Simulation summary

nitrogen substituting for oxygen together with added hydrogen near the amorphous Al2O3/amorphous InGaZn4O7 interface, 6.4 Å deep in a-InGaZn4O7, measured from interface 1 by r²SCAN (remark: one site in one model; this method missed its lab check) => O-H bond length, charge state 0 0.976 Å, harmonic wavenumber of the O-H stretching vibration for charge state 0 3523 cm-1, anharmonic O-H stretch wavenumber, charge state 0 3280 cm-1, harmonic O-D stretch wavenumber at charge state 0 2565 cm-1, anharmonic ν(O-D), q = 0 2437 cm-1
Sn on Ga's site with added H near the interface of amorphous Al2O3 on amorphous InGaZnO4, 2.5 Å into the amorphous InGaZnO4 from interface 1 by r²SCAN (remark: one site in one model; this method missed its lab check) => O-H bond length, charge state +2 0.976 Å, harmonic wavenumber of the O-H stretching vibration for charge state +2 3508 cm-1, anharmonic O-H stretch wavenumber, charge state +2 3266 cm-1, harmonic O-D stretch wavenumber at charge state +2 2554 cm-1, anharmonic ν(O-D), q = +2 2426 cm-1
O vacancy decorated with 2 H near the interface of amorphous SiO2 on amorphous InGaZnO4 (model no. 2), 1.8 Å deep in a-SiO2, measured from interface 2 by r²SCAN (remark: one site in one model; the passivant doesn't stay bonded at the defect; its depth differs with its charge; this method missed its lab check) => O-H bond length, charge state +4 0.968 Å, harmonic wavenumber of the O-H stretching vibration for charge state +4 3729 cm-1, anharmonic O-H stretch wavenumber, charge state +4 3555 cm-1, harmonic O-D stretch wavenumber at charge state +4 2714 cm-1, anharmonic ν(O-D), q = +4 2622 cm-1
In vacancy with 3 added H atoms near the amorphous Al2O3/bixbyite In2O3(001) interface, located in bixbyite-type In2O3 at a distance of 3.7 Å from interface 1 by r²SCAN (remark: one site in one model; this method missed its lab check) => O-H bond length, charge state 0 0.970 Å, harmonic wavenumber of the O-H stretching vibration for charge state 0 3689 cm-1, anharmonic O-H stretch wavenumber, charge state 0 3510 cm-1, harmonic O-D stretch wavenumber at charge state 0 2686 cm-1, anharmonic ν(O-D), q = 0 2590 cm-1
hafnium substituting for indium together with added hydrogen near the amorphous Al2O3/amorphous In3GaZn2O8 interface, 2.4 Å deep in a-In3GaZn2O8, measured from interface 1 by r²SCAN (remark: one site in one model; this method missed its lab check) => O-H bond length, charge state +2 0.972 Å, harmonic wavenumber of the O-H stretching vibration for charge state +2 3642 cm-1, anharmonic O-H stretch wavenumber, charge state +2 3454 cm-1, harmonic O-D stretch wavenumber at charge state +2 2651 cm-1, anharmonic ν(O-D), q = +2 2551 cm-1
V_O with added H near the a-HfO2/a-In3GaZn2O8 interface, 0.0 Å deep in a-HfO2, measured from interface 2 by r²SCAN (remark: one site in one model; the passivant doesn't stay bonded at the defect; this method missed its lab check) => O-H bond length, charge state +3 0.991 Å, harmonic wavenumber of the O-H stretching vibration for charge state +3 3173 cm-1, anharmonic O-H stretch wavenumber, charge state +3 2808 cm-1, harmonic O-D stretch wavenumber at charge state +3 2310 cm-1, anharmonic ν(O-D), q = +3 2120 cm-1